Computed values

- clean Cu(111) surface, reaction [C5H7O2]* + Hf(NMe2)4 → NMe2* + [C5H7O2]Hf(NMe2)3* (Hf(NMe2)4 = tetrakis(dimethylamido)hafnium) at a full inhibitor layer of acetylacetone (enol) (bound by Hacac → C5H7O2* + ½ H2; 2.7 per nm²), 1.48 nm² cell: r2SCAN+rVV10 (remark: not checked against measurements; an unconfirmed saddle; includes a rearrangement of the surface) activation barrier from the adsorbed state 0.66 eV
- thermal atomic layer deposition of Rh on Rh(211) from Rh(acac)(CO)2 and B2H6, with the metal precursor dosed first, doses: 10 Pa for 2 s then 100 Pa for 10 s, with 5 s purges, acac: acetylacetonate: a mean-field microkinetic model on RPBE//rev-vdW-DF2 (worse than guessing on published processes) (remark: this model missed its lab check; every site acts as a step edge in the model; the precursor already loosens a ligand as it lands; the model has no sink for the precursor's carbon, so any that stays limits growth; saturation is unsure, as dense layers rebuild the surface; no growth of Rh, with solid B13C2 favoured; that may be false, as this functional puts deposition too far uphill) net Rh GPC at 100 °C 0.00 atoms/nm², net Rh GPC at 200 °C 0.00 atoms/nm²